Computed values

r2SCAN+rVV10 run on α-cristobalite SiO2(101) with 4.9 single silanols per nm², band of the bend of OH bonded to Si (the highest in wavenumber of 3 such; one mode per cell) at the reacting site after the step O-SiH2I* + H2O → O-SiH2(OH)* + HI (earlier: SiH2I2 binds at O-H and loses I as HI), 1.6 nm² cell (remark: such values missed their lab check in r2SCAN+rVV10; the product may have lower forms) finished: harmonic vibrational frequency = 1112 cm^-1, harmonic wavenumber after deuteration (H → D) = 820 cm^-1
r2SCAN+rVV10 run on H–Si(100)(2×1) with one Si–H bond per dimer atom, band of the Si-H stretch of SiH bonded to three Si (one mode per cell) at the reacting site before the step Si-H* + BCl3 → Si-BCl2* + HCl, computational cell 1.2 nm² in area finished: harmonic vibrational frequency = 2156 cm^-1, anharmonic frequency (Morse estimate) = 2075 cm^-1, harmonic wavenumber after deuteration (H → D) = 1551 cm^-1